First-principles data

Task: estimate the DFT (LDA) result for Y₄N₂STeSe (No. 8) (remark: doubtful: it includes the strain energy of another functional's geometry).
Answer: energy of mixing ΔE_mix (reference states: Y₄N₂STe₂ and Y₄N₂SSe₂, both in space group C2/m) 6.308 meV per atom